First-principles data

We ran r2SCAN meta-GGA on Ba2AgOsO6 (space group I4/m, #87) and found that its volumetric mass density is 7.47 g/cm^3, its E_hull (compound itself excluded from the hull) is 40 meV atom⁻¹ and its cohesive energy per atom is 5.08 eV per atom.